Simulation summary

LAK predicts that CoNi3Pt8 (Pm-3m) (remark: doubtful: it includes the strain energy of another functional's geometry) has an E_f of 0.04 eV/atom.
PBE+D3(BJ) gives Zr2Pt2SSe7 (P3m1) an E_f of -0.89 eV/atom.
SevenNet-0 (machine-learned potential) predicts that Ba2Ag2PBi (P-6m2) has an E_f of -0.70 eV/atom.
LAK gives TaWS4 (P-6m2) (remark: doubtful: it includes the strain energy of another functional's geometry) an E_f of -1.01 eV/atom.
PBE+U predicts that Rb4CoVO6 (Amm2) has an E_f of -1.92 eV/atom.
rev-vdW-DF2 predicts that Ni2As2S3Se3 (R3) (remark: doubtful: the cell's symmetry or starting geometry may have kept it from a lower structure) has an E_f of -0.16 eV/atom.
DFT-PBE gives ZrWTi2O8 (Pmmm) an E_f of -2.74 eV/atom.
vdW-DF-C09 gives In3GaP3Sb (Pm) an E_f of -0.11 eV/atom.
DFT-PBE gives CuZn2O3 (C2) (remark: doubtful) an E_f of -1.09 eV/atom.
PET-MAD-S 1.6 (machine-learned potential) gives InGa2Sb3 (Imm2) an E_f of -0.23 eV/atom.
AM05 predicts that ZnSnN2 (R3m) has an E_f of 0.01 eV/atom.
PBEsol+D3(BJ) gives Rb5PBr2 (P4/mmm) (remark: doubtful: it includes the strain energy of another functional's geometry) an E_f of -0.94 eV/atom.
DFT-r2SCAN predicts that TiTaNb2Co8 (R3m) has an E_f of -0.05 eV/atom.
DFT-PBEsol predicts that BaSrHfZrO6 (P4/nmm) has an E_f of -3.37 eV/atom.
DFT-PBEsol gives TaNbC2 (P-3m1) an E_f of -0.32 eV/atom.
SevenNet-0 (machine-learned potential) predicts that Li8TiGeO8 (Amm2) has an E_f of -2.22 eV/atom.